r2SCAN+U+rVV10 predicts that MoLiFr2I6 in Fm-3m has an enthalpy of formation of -1.17 eV per atom.
DFT-r2SCAN predicts that Ga6IrCa2 in C2/m has a spectral reflectance R(λ) at 450 nm of 55 %, a spectral reflectance R(λ) at 550 nm of 60 %, a spectral reflectance R(λ) at 633 nm of 61 % and a spectral reflectance R(λ) at 650 nm of 61 %.
DFT-r2SCAN gives In5CuSr in P4/mmm a spectral reflectance R(λ) at 450 nm of 73 %, a spectral reflectance R(λ) at 550 nm of 78 %, a spectral reflectance R(λ) at 633 nm of 78 % and a spectral reflectance R(λ) at 650 nm of 78 %.
DFT-HSE06 predicts that WNb2Se4S2 in P3m1 has a calculated band gap Eg of 0.31 eV.